According to rev-vdW-DF2, TiSi (Cmmm) has a density of states within about 0.4 eV of the Fermi level of 0.612 states/eV per atom.

According to GGA-PBEsol, orthorhombic palladium nickel silicide (PdNiSi₂) (Pmn2₁) has a formation energy of -0.56 eV per atom.